## Sc4P3S (Cmmm)
HSE06 results
remark: without LO-TO splitting
ω_max(Γ): 355 cm-1

## CaGa2Sb2O7 (R32)
PBEsol results
remark: without LO-TO splitting
ω_max(Γ): 849 cm-1

## NbZr2C (Cmcm), +2% biaxial strain in the (010) plane
HSE06 results
remark: without LO-TO splitting
ω_max(Γ): 490 cm-1

## Y4FeRuNi2 (I4/mmm), (110)-plane biaxial strain: -2.25%
PET-OMat-S (machine-learned potential) results
remark: without LO-TO splitting
ω_max(Γ): 215 cm-1

## BeCN2 (I-42d), at 12 GPa
PBEsol results
remark: without LO-TO splitting
ω_max(Γ): 2222 cm-1

## ZnCd2 (Fm-3m)
PBEsol results
remark: without LO-TO splitting
ω_max(Γ): 154 cm-1

## BaCaAuAg (F-43m)
HSE06 results
remark: without LO-TO splitting
ω_max(Γ): 137 cm-1

## Ga2AlN2As (Cm), lattice parameters set to Ga2AlN2P values
r²SCAN results
remark: without LO-TO splitting
ω_max(Γ): 686 cm-1

## MgZr4Ag (P4/mmm)
HSE06 results
remark: without LO-TO splitting
ω_max(Γ): 215 cm-1

## YPdIn (P-62m)
PBEsol results
remark: without LO-TO splitting
ω_max(Γ): 175 cm-1

## WMo8 (I4/mmm), +2.4% biaxial strain in the (100) plane
PBEsol results
remark: without LO-TO splitting
ω_max(Γ): 254 cm-1

## Pb3SnS4 (R-3m), (0001)-plane biaxial strain: +2.4%
LDA results
remark: without LO-TO splitting
ω_max(Γ): 230 cm-1

## CdMgSTe (Pmm2)
PBEsol results
remark: without LO-TO splitting
ω_max(Γ): 320 cm-1

## In4S2Te3Se (P1)
SevenNet-0 (machine-learned potential) results
remark: without LO-TO splitting
ω_max(Γ): 292 cm-1

## PtZr2S3Se3 (P3m1)
rVV10 results
remark: without LO-TO splitting
ω_max(Γ): 310 cm-1

## Ta2V3 (Fmmm), under 8 GPa
PBEsol results
remark: without LO-TO splitting
ω_max(Γ): 269 cm-1

## MgHfPtZn (F-43m), at 5 GPa
optPBE-vdW results
remark: without LO-TO splitting
ω_max(Γ): 274 cm-1

## SnPb3STe3 (Pmm2)
MACE-MPA-0 (machine-learned potential) results
remark: without LO-TO splitting
ω_max(Γ): 187 cm-1

## H2InBr5 (P1), lattice parameters set to H2GaBr5 values
PET-OMat-S+D3(BJ) (machine-learned potential) results
remark: without LO-TO splitting
ω_max(Γ): 2239 cm-1

## Sc4SnC2Se (P-6m2)
PBEsol results
remark: without LO-TO splitting
ω_max(Γ): 559 cm-1

## BaAs2 (C2/c)
r²SCAN results
remark: without LO-TO splitting
ω_max(Γ): 163 cm-1

## InAl3PSb3 (Pmm2)
PET-OMat-S (machine-learned potential) results
remark: without LO-TO splitting
ω_max(Γ): 356 cm-1

## Cu3AgIn (Cm), under 5 GPa
r²SCAN results
remark: without LO-TO splitting
ω_max(Γ): 213 cm-1

## ZrSnO4 (I-4m2), (001)-plane biaxial strain: +1.6%
rigid-ion Morse (force field) results
remark: without LO-TO splitting
ω_max(Γ): 822 cm-1

## K2LuGaO4 (P2/m)
PBEsol results
remark: without LO-TO splitting
ω_max(Γ): 546 cm-1

## La2AgIn3 (P3m1), at 6 GPa
r²SCAN results
remark: without LO-TO splitting
ω_max(Γ): 174 cm-1

## Nb6Cu3Ag (Amm2)
PET-OMat-S (machine-learned potential) results
remark: without LO-TO splitting
ω_max(Γ): 239 cm-1

## Hf2TaAu (P4/mmm)
optPBE-vdW results
remark: without LO-TO splitting
ω_max(Γ): 164 cm-1

## R-Nb2O5, uniaxial strain ∥ [001]: -2%
PBEsol results
remark: without LO-TO splitting
ω_max(Γ): 807 cm-1
experiment: unstrained Nb2O5 (N, C2/m): highest zone-centre phonon 995 cm⁻¹ (298 K)

## BaPdCuGa (R3m), +3% biaxial strain in the (0001) plane
r²SCAN results
remark: without LO-TO splitting
ω_max(Γ): 167 cm-1

## BaLi2SiTe3Se (Cm)
PBEsol results
remark: without LO-TO splitting
ω_max(Γ): 392 cm-1

## TaNbAsP (Pmm2), (001)-plane biaxial strain: -3%
SevenNet-l3i5 (machine-learned potential) results
remark: without LO-TO splitting
ω_max(Γ): 355 cm-1